{"compound": "BaSn2O5", "space_group": "Cmce", "method": "hybrid DFT (HSE06)", "magnetization M [μ_B/atom]": 0.00}
{"compound": "Cs2Pt3SnTe6", "space_group": "R-3m", "method": "r²SCAN+rVV10", "magnetization M [μ_B/atom]": 0.00}
{"compound": "Ta2Mo2O11", "space_group": "C2/m", "method": "DFT (r2SCAN)", "magnetization M [μ_B/atom]": 0.00}
{"compound": "Ta2O3N", "space_group": "Pn-3m", "method": "DFT-PBEsol", "magnetization M [μ_B/atom]": 0.14}
{"compound": "K2Cu3O2Cl", "space_group": "R-3m", "method": "r²SCAN+rVV10", "magnetization M [μ_B/atom]": 0.00}
{"compound": "LiVS2", "space_group": "R3m", "method": "DFT-PBEsol", "magnetization M [μ_B/atom]": 0.00}
{"compound": "ErNiO3", "space_group": "P21/c", "method": "r²SCAN+U", "remark": "4f moments left out", "magnetization M [μ_B/atom]": 0.20}
{"compound": "Sb2PTeI", "space_group": "R3m", "method": "rev-vdW-DF2", "magnetization M [μ_B/atom]": 0.00}
{"compound": "ordered In0.875Ga0.125Se", "space_group": "P6_3mc", "method": "DFT (r2SCAN)", "magnetization M [μ_B/atom]": 0.00}
{"compound": "Pt2S3", "space_group": "R-3m", "method": "r²SCAN+rVV10", "magnetization M [μ_B/atom]": 0.00}
{"compound": "WReRu", "space_group": "Cmcm", "method": "DFT (r2SCAN)", "magnetization M [μ_B/atom]": 0.00}
{"compound": "Cu3In", "space_group": "Pmmn", "method": "r²SCAN+rVV10", "magnetization M [μ_B/atom]": 0.00}
{"compound": "Li2Cu9NiGa4S16", "space_group": "P-42m", "method": "DFT (r2SCAN)", "magnetization M [μ_B/atom]": 0.00}
{"compound": "HAsTeO5", "space_group": "P2_1/c", "method": "HSE06+D3", "magnetization M [μ_B/atom]": 0.00}
{"compound": "Al3Ge2As3", "space_group": "R3m", "method": "DFT (r2SCAN)", "magnetization M [μ_B/atom]": 0.00}
{"compound": "Ba2Au2Sn15", "space_group": "C2/m", "method": "DFT (r2SCAN)", "magnetization M [μ_B/atom]": 0.00}